Calculated properties

NiCuAl2 in P4/mmm, #123; DFT (PBEsol); direction-averaged ρλ 10.05 10⁻¹⁶ Ω m²; bulk resistivity × MFP, basal plane 9.979 10⁻¹⁶ Ω m²; out-of-plane (c-axis) ρλ product 10.19 10⁻¹⁶ Ω m²; Poisson's ratio νH in the Hill approximation 0.306; polycrystalline P-wave velocity 6.397 km/s; speed of sound (shear waves, polycrystal) 3.379 km/s
Co2TlSe2 in I4/mmm, #139; DFT (PBEsol); direction-averaged ρλ 14.88 10⁻¹⁶ Ω m²; bulk resistivity × MFP, basal plane 11.68 10⁻¹⁶ Ω m²; out-of-plane (c-axis) ρλ product 32.92 10⁻¹⁶ Ω m²